Simulation summary

[r²SCAN+rVV10] amorphous SiO₂ with a surface OH density of 4.1 nm⁻², etch step (*O)2SiF2 + HCOOH(g) → (*O)SiF2(OCHO) + *OH (HCOOH breaking the Si-O back bond; once the site has reacted with 1 HF), reacting Si: initial d(Si-F) = 1.57, 1.58 Å, d(Si-O) = 1.60, 1.61 Å, 1.61 Å bond broken, 1.45 nm² supercell (remark: one patch of a glass that a learned potential made; one site of one small amorphous model; the surface is metastable, as it has a lower form): HOMO level of the slab before the etch step (E_vac = 0) = -8.03 eV, lowest unoccupied level of the slab relative to the vacuum level before reaction = -1.70 eV, difference in outward supercell dipole between the transition state and the starting surface (TS minus surface) = -0.06 e Å
[r²SCAN+rVV10] H:Si(110) surface, reaction GeH3SiH3(g) + H* → SiH3* + GeH4(g) (exchange with a surface group; the molecule's Si atom gives one of its own H atoms to the leaving group, and takes the surface's) at a surface Si atom, calculated in a cell of 1.25 square nanometers (remark: its k-points omit Γ, so the gap may be too wide): E_HOMO (slab, vs. vacuum, before reaction) = -5.30 eV, slab LUMO energy relative to vacuum before the reaction step = -3.23 eV, highest occupied orbital energy E_HOMO of the reacted slab (vacuum level at zero, any gaseous product desorbed) = -5.32 eV